[r2SCAN+rVV10] polar orthorhombic (Pca21) HfO2 with Al on 6.25% of the cation sites and compensating vacancies on 1.56% of the O sites, (001) film, +1% epitaxial strain, one Hf30Al2O63 SQS supercell: average effective coordination number of Al = 4.9, average first-shell bond length of Al = 1.899 angstrom, average effective coordination number of Hf = 6.5, average first-shell bond length of Hf = 2.128 angstrom, average effective coordination number of O = 3.3, average first-shell bond length of O = 2.111 angstrom
[r2SCAN+rVV10] wurtzite Al0.75Sc0.25N with B on 8.33% of the cation sites, stress-free, one quasi-random Al32Sc12B4N48 cell: average effective coordination number of Al = 3.9, average first-shell bond length of Al = 1.897 angstrom, average effective coordination number of B = 2.9, average first-shell bond length of B = 1.507 angstrom, average effective coordination number of Sc = 4.0, average first-shell bond length of Sc = 2.073 angstrom
[r2SCAN+rVV10] zinc-blende-type AlN alloyed with Sc at a cation fraction of 27.1%, zero stress, one Al35Sc13N48 special quasirandom structure (SQS): average effective coordination number of Al = 4.0, average first-shell bond length of Al = 1.908 angstrom, average effective coordination number of Sc = 4.0, average first-shell bond length of Sc = 2.066 angstrom, average effective coordination number of N = 3.8, average first-shell bond length of N = 1.938 angstrom
[r2SCAN+rVV10] zb-AlN supercell whose cation sublattice is 2.08% zinc and whose anion sublattice is 2.08% oxygen, zero stress, one Al47ZnN47O special quasirandom structure (SQS): average effective coordination number of Al = 4.0, average first-shell bond length of Al = 1.889 angstrom, average effective coordination number of Zn = 3.6, average first-shell bond length of Zn = 1.992 angstrom, average effective coordination number of N = 4.0, average first-shell bond length of N = 1.890 angstrom
[r2SCAN+rVV10] zinc-blende-type Al0.75Sc0.25N alloyed with Gd at a cation fraction of 2.08%, zero stress, one Al35Sc12GdN48 special quasirandom structure (SQS): average effective coordination number of Al = 4.0, average first-shell bond length of Al = 1.910 angstrom, average effective coordination number of Sc = 4.0, average first-shell bond length of Sc = 2.066 angstrom, average effective coordination number of Gd = 4.0, average first-shell bond length of Gd = 2.206 angstrom
[r2SCAN+rVV10] wurtzite Al0.67Sc0.33N with 2.08% Mg and 2.08% Hf on the cation sublattice, zero stress, one Al30Sc16HfMgN48 special quasirandom structure (SQS): average effective coordination number of Al = 4.0, average first-shell bond length of Al = 1.907 angstrom, average effective coordination number of Sc = 4.0, average first-shell bond length of Sc = 2.076 angstrom, average effective coordination number of Mg = 4.0, average first-shell bond length of Mg = 2.060 angstrom
[r2SCAN+rVV10] layered hexagonal AlN doped with 16.7 cat% Sc, held flat, wz (0001) in-plane lattice, ε∥ = -2%, 1 SQS, Al40Sc8N48: average effective coordination number of Al = 3.2, average first-shell bond length of Al = 1.785 angstrom, average effective coordination number of Sc = 4.1, average first-shell bond length of Sc = 1.989 angstrom, average effective coordination number of N = 3.2, average first-shell bond length of N = 1.805 angstrom
[r2SCAN+rVV10] zinc-blende-type Al0.75Sc0.25N alloyed with Lu at a cation fraction of 2.08%, zero stress, one Al35Sc12LuN48 special quasirandom structure (SQS): average effective coordination number of Al = 4.0, average first-shell bond length of Al = 1.909 angstrom, average effective coordination number of Sc = 4.0, average first-shell bond length of Sc = 2.066 angstrom, average effective coordination number of Lu = 4.0, average first-shell bond length of Lu = 2.128 angstrom
[r2SCAN+rVV10] Mg-Ti codoped zincblende AlN with 12.5% and 12.5% of the cations replaced, respectively, zero stress, one Al36Mg6Ti6N48 special quasirandom structure (SQS): average effective coordination number of Al = 4.0, average first-shell bond length of Al = 1.896 angstrom, average effective coordination number of Ti = 3.9, average first-shell bond length of Ti = 1.915 angstrom, average effective coordination number of Mg = 4.0, average first-shell bond length of Mg = 2.046 angstrom
[r2SCAN+rVV10] polar orthorhombic (Pca21) Hf0.5Zr0.5O2 with Al on 6.25% of the cation sites and compensating vacancies on 1.56% of the O sites, (111) film at +2% biaxial strain, one quasi-random Hf15Zr15Al2O63 cell: average effective coordination number of Al = 5.1, average first-shell bond length of Al = 1.910 angstrom, average effective coordination number of Hf = 6.5, average first-shell bond length of Hf = 2.127 angstrom, average effective coordination number of Zr = 6.4, average first-shell bond length of Zr = 2.137 angstrom
[r2SCAN+rVV10] B-substituted wurtzite Al0.67Sc0.33N (8.33% cation-site substitution), (0001) film, +2% epitaxial strain, one Al28Sc16B4N48 SQS supercell: average effective coordination number of Al = 4.0, average first-shell bond length of Al = 1.916 angstrom, average effective coordination number of Sc = 4.2, average first-shell bond length of Sc = 2.110 angstrom, average effective coordination number of B = 2.9, average first-shell bond length of B = 1.516 angstrom
[r2SCAN+rVV10] cubic rocksalt (B1) AlN doped with hafnium on 18.8% of the cation sites, charge-balanced by vacancies on 6.25% of the cation sites, zero stress, one Al36Hf9N48 special quasirandom structure (SQS): average effective coordination number of Al = 5.7, average first-shell bond length of Al = 2.039 angstrom, average effective coordination number of Hf = 5.7, average first-shell bond length of Hf = 2.136 angstrom, average effective coordination number of N = 5.4, average first-shell bond length of N = 2.058 angstrom
[r2SCAN+rVV10] layered hexagonal AlN doped with 33.3 cat% Sc, held flat, wz (0001) in-plane lattice, ε∥ = -1%, 1 SQS, Al32Sc16N48: average effective coordination number of Al = 3.4, average first-shell bond length of Al = 1.833 angstrom, average effective coordination number of Sc = 4.2, average first-shell bond length of Sc = 2.025 angstrom, average effective coordination number of N = 3.4, average first-shell bond length of N = 1.881 angstrom
[r2SCAN+rVV10] wurtzite AlN with In on 25% of the cation sites, with the dopants filling whole columns along c, stress-free, Al36In12N48 cell: average effective coordination number of Al = 4.0, average first-shell bond length of Al = 1.904 angstrom, average effective coordination number of In = 4.0, average first-shell bond length of In = 2.124 angstrom, average effective coordination number of N = 3.7, average first-shell bond length of N = 1.933 angstrom
[r2SCAN+rVV10] Zn-doped zincblende AlN (6.25% cation substitution) with charge-compensating vacancies on 2.08% of the N sites, zero stress, one Al45Zn3N47 special quasirandom structure (SQS): average effective coordination number of Al = 3.9, average first-shell bond length of Al = 1.887 angstrom, average effective coordination number of Zn = 3.3, average first-shell bond length of Zn = 1.966 angstrom, average effective coordination number of N = 4.0, average first-shell bond length of N = 1.891 angstrom
[r2SCAN+rVV10] monoclinic (P21/c) Hf0.5Zr0.5O2 with Al on 12.5% of the cation sites and compensating vacancies on 3.12% of the O sites, clamped to the polar phase's (111) plane at 0% biaxial strain, in its own lowest orientation, one quasi-random Hf14Zr14Al4O62 cell (remark: the monoclinic phase is strongly distorted): average effective coordination number of Al = 5.1, average first-shell bond length of Al = 1.885 angstrom, average effective coordination number of Hf = 6.2, average first-shell bond length of Hf = 2.109 angstrom, average effective coordination number of Zr = 6.0, average first-shell bond length of Zr = 2.115 angstrom